Q: What does RPBE//rev-vdW-DF2 give for the bond-breaking step CH$_{3}$CH$_{2}$I* → CH$_{3}$CHI* + H* on iodine-precovered ruthenium (0001), 4.9 I nm⁻² (cell cross-section 1.02 nm^2)?
A: The reverse activation barrier from the separately adsorbed products is 0.55 eV.

Task: estimate the RPBE//rev-vdW-DF2 result for Si$_{3}$H$_{8}$(ads) → SiH$_{3}$SiH$_{2}$SiH$_{2}$(ads) + H(ads) on Si-terminated CoSi$_{2}$(111), CO-precovered at 3.6 nm⁻² (cell cross-section 1.12 nm^2).
Answer: reverse activation barrier from the separately adsorbed products 1.14 eV and energy of the transition state relative to the gas-phase reactant 1.27 eV

Q: What does rev-vdW-DF2 give for AlH(CH$_{3}$)$_{2}$(ads) → Al(CH$_{3}$)$_{2}$(ads) + H(ads) on Al-terminated Al$_{3}$Ti(110), N(CH$_{3}$)$_{2}$-precovered at 3.6 nm⁻² (cell cross-section 1.4 nm^2) (remark: this method missed its lab check on clean surfaces' barriers; the layer rearranges into a higher form than its reference, and a lower one may exist; an adsorbed state may be short-lived; only an estimate, as no saddle converged)?
A: The reverse activation barrier from the separately adsorbed products is 0.13 eV.

Task: estimate the rev-vdW-DF2 result for the reaction Si3H8* → SiH3SiH2* + SiH3* on Si-terminated IrSi(011) (axes b < a < c) precovered with 4.4 PF3 per nm² (1.57 nm² cell) (remark: this method missed its lab check on clean surfaces' barriers; the surface itself rearranges; a bond is so stretched that an adsorbate may be little more than its pieces; an adsorbed state may be short-lived; further bonds break past the saddle).
Answer: reverse activation barrier from the separately adsorbed products 2.52 eV

Q: What does optB88-vdW//rev-vdW-DF2 give for the reaction Si2H6* → 2 SiH3* on Mo(321) precovered with 7.2 Cl per nm² (1.11 nm² cell) (remark: the same calculation in rev-vdW-DF2 missed its lab check on clean surfaces' barriers; the layer rearranges into a higher form than its reference, and a lower one may exist; only an estimate, as no saddle converged)?
A: The reverse activation barrier from the separately adsorbed products is 2.89 eV and the energy of the transition state relative to the gas-phase reactant is -0.35 eV.

Q: What does r2SCAN+rVV10//rev-vdW-DF2 give for the transfer of one hydrogen atom from Ni(CH$_{2}$CHCH$_{2}$)* to the surface, leaving Ni(CH$_{2}$CHCH)*, on NiAl(110) (Al/Ni-terminated, 6.4 preadsorbed Al(CH$_{3}$)/nm²) (cell cross-section 0.94 nm^2) (remark: the same calculation in rev-vdW-DF2 missed its lab check on clean surfaces' barriers; the layer rearranges into a higher form than its reference, and a lower one may exist; an adsorbed state may be short-lived)?
A: The reverse activation barrier from the separately adsorbed products is 0.33 eV.

Task: estimate the RPBE//rev-vdW-DF2 result for the reaction Mo(C6H6)* → Mo(cyclo[CCHCHCHCHCH])* + H* on Si-terminated Mo3Si(110) precovered with 17.7 Si per nm² (cell cross-section 1.35 nm^2) (remark: the surface itself rearranges; the layer rearranges into a lower form than its reference; the barrier may be far too high, as the path may not begin at the reactant's lowest pose; the search may have missed a lower arrangement of the layer; the barrier may be too low, as DFT didn't follow the whole path).
Answer: reverse activation barrier from the separately adsorbed products 1.31 eV

Task: estimate the RPBE//rev-vdW-DF2 result for SiH$_{3}$CH$_{3}$* dissociation to SiH$_{2}$CH$_{3}$* + H* on the Co/Si termination of CoSi(100), EtCp-precovered at 1.9 nm⁻² (cell cross-section 1.56 nm^2).
Answer: reverse activation barrier from the separately adsorbed products 0.61 eV and energy of the transition state relative to the gas-phase reactant -0.07 eV

Q: What does RPBE//rev-vdW-DF2 give for the reaction Rh(hfac)(CO)2* → Rh(CO)2* + hfac* on Rh(111) precovered with 2.5 I per nm² (1.57 nm² cell, hfac: hexafluoroacetylacetonate) (remark: a ligand is bound by another atom than usual; the barrier may be too high, as the path starts above the reactants' lowest state)?
A: The reverse activation barrier from the separately adsorbed products is 0.95 eV.

Task: estimate the RPBE//rev-vdW-DF2 result for Si$_{3}$H$_{8}$* → SiH$_{3}$SiH$_{2}$* + SiH$_{3}$* over NiSi(111) terminated by Ni and Si, Cl precoverage 6.9 nm⁻² (cell cross-section 1.16 nm^2).
Answer: reverse activation barrier from the separately adsorbed products 2.71 eV and energy of the transition state relative to the gas-phase reactant 3.23 eV

Task: estimate the r2SCAN+rVV10//rev-vdW-DF2 result for the reaction Si2H6* → 2 SiH3* on Si-terminated tetragonal MoSi2(112) precovered with 16.9 F per nm² (1.24 nm² cell) (remark: the same calculation in rev-vdW-DF2 missed its lab check on clean surfaces' barriers; the surface itself rearranges; the layer rearranges into a higher form than its reference, and a lower one may exist; the layer has a lower arrangement that the search missed; may include a further rebuilding of the surface; only an estimate, as no saddle converged).
Answer: reverse activation barrier from the separately adsorbed products 3.54 eV

Q: What does rev-vdW-DF2 give for AlH(CH$_{3}$)$_{2}$* dissociation to AlH(CH$_{3}$)* + CH$_{3}$* on the Al termination of θ-CuAl$_{2}$(001) at a precoverage of 6.8 I atoms nm⁻² (cell cross-section 1.46 nm^2) (remark: this method missed its lab check on clean surfaces' barriers; the surface itself rearranges)?
A: The reverse activation barrier from the separately adsorbed products is 0.94 eV and the energy of the transition state relative to the gas-phase reactant is -0.15 eV.

Q: What does r2SCAN+rVV10//rev-vdW-DF2 give for the reaction HCl* → Cl* + H* on Ru/Si-terminated CsCl-type RuSi(110) precovered with 8.2 Cl per nm² (cell cross-section 0.97 nm^2) (remark: the same calculation in rev-vdW-DF2 missed its lab check on clean surfaces' barriers; the surface itself rearranges; the layer rearranges into a higher form than its reference, and a lower one may exist; the layer rearranges into a lower form than its reference; the layer has a lower arrangement that the search missed; the search may have missed a lower arrangement of the layer)?
A: The reverse activation barrier from the separately adsorbed products is 0.50 eV.

Q: What does RPBE//rev-vdW-DF2 give for AlH(CH$_{3}$)$_{2}$(ads) → AlH(CH$_{3}$)(ads) + CH$_{3}$(ads) on CoAl(110) (Al/Co termination, Al precoverage 14.3 nm⁻²) (cell cross-section 0.91 nm^2)?
A: The reverse activation barrier from the separately adsorbed products is 0.64 eV and the energy of the transition state relative to the gas-phase reactant is -1.12 eV.

Task: estimate the optB88-vdW//rev-vdW-DF2 result for the surface step SiH$_{3}$CH$_{3}$* → SiH$_{2}$CH$_{3}$* + H* on the Ni termination of δ-Ni$_{2}$Si(100) (cell axes b < a < c) covered beforehand with 7.6 CH$_{3}$ per nm² (cell cross-section 1.05 nm^2) (remark: the same calculation in rev-vdW-DF2 missed its lab check on clean surfaces' barriers; the surface itself rearranges; the layer rearranges into a higher form than its reference, and a lower one may exist; the search may have missed a lower arrangement of the layer; getting through the layer probably has a higher barrier).
Answer: reverse activation barrier from the separately adsorbed products 0.49 eV